Calculated properties

A neutral oxygen self-interstitial in rutile SnO₂ (No. 136) (in the tin-rich limit, using a cell of 24 atoms) was studied in GGA-PBEsol, where its formation energy equals 4.90 eV.
Within r2SCAN+D4, a neutral N vacancy (site 7 of 8) in Al3B5N8 (Cm) (32-atom cell, from the pure elements) (remark: doubtful: it includes the strain energy of another functional's geometry) is found to have a formation energy of 6.81 eV.
A neutral oxygen vacancy (site 2 of 3) in orthorhombic GeSi₃O₈ (No. 65) (24-atom supercell, elemental reference states) was studied in r²SCAN, where its formation energy equals 5.77 eV.
A neutral tin vacancy in cubic Na₂HgSn (No. 216) (32-atom supercell, elemental reference states) was studied in GGA-PBEsol, where its formation energy equals 0.70 eV.
A neutral oxygen vacancy (site 3 of 8) in monoclinic MgZn₇O₈ (No. 6) (32-atom supercell, elemental reference states) was studied in PBE+D4 (remark: doubtful: it includes the strain energy of another functional's geometry), where its formation energy equals 4.07 eV.
Within PET-OMat-S+D3(BJ) (machine-learned potential), neutral antisite tellurium on the molybdenum sublattice (next to 6 S) in trigonal Mo₂S₂SeTe (No. 156) (24-atom supercell, elemental reference states) is found to have a formation energy of 5.16 eV.
Within revPBE, a neutral tantalum vacancy in tetragonal Ta₂Si (No. 140) (in the tantalum-rich limit, using a cell of 24 atoms) (remark: doubtful: it includes the strain energy of another functional's geometry) is found to have a formation energy of 3.06 eV.
A neutral iodine vacancy in orthorhombic CdHgPI (No. 25) (32-atom supercell, elemental reference states) was studied in GGA-PBEsol, where its formation energy equals 2.77 eV.
A neutral S-on-Te antisite (site 2 of 2) in Ga4Te2SeS (P3m1) (32-atom cell, from the pure elements) was studied in PBE+D3(BJ), where its formation energy equals -0.91 eV.
A neutral copper vacancy (site 1 of 3) in hexagonal SrCaCu₁₀ (No. 191) (36-atom supercell, elemental reference states) was studied in GGA-PBE, where its formation energy equals 0.81 eV.
Within GGA-PBE, neutral antisite zirconium on the hafnium sublattice (site 3 of 4) in orthorhombic MgHf₂Zr (No. 25) (24-atom supercell, elemental reference states) (remark: doubtful: it includes the strain energy of another functional's geometry) is found to have a formation energy of 0.01 eV.
Within PET-OMat-S+D3(BJ) (machine-learned potential), a neutral silicon vacancy in B20 CoSi (in the cobalt-rich limit, using a cell of 32 atoms) is found to have a formation energy of 1.17 eV.
Within GGA-PBE, a neutral zirconium self-interstitial in zinc-blende ZrC (No. 216) (in the carbon-rich limit, using a cell of 32 atoms) is found to have a formation energy of 4.04 eV.
Neutral antisite selenium on the sulfur sublattice in monoclinic GeSSe (No. 5) (36-atom supercell, elemental reference states) was studied in GGA-PBEsol, where its formation energy equals 0.19 eV.
A neutral silicon vacancy (site 1 of 3) in orthorhombic SnSi₃Ge₄ (No. 24) (32-atom supercell, elemental reference states) was studied in r²SCAN (remark: doubtful: it includes the strain energy of another functional's geometry), where its formation energy equals 2.78 eV.
A neutral aluminum vacancy in rhombohedral AlGaO₃ (No. 161) (40-atom supercell, elemental reference states) was studied in MACE-MPA-0 (machine-learned potential), where its formation energy equals 12.01 eV.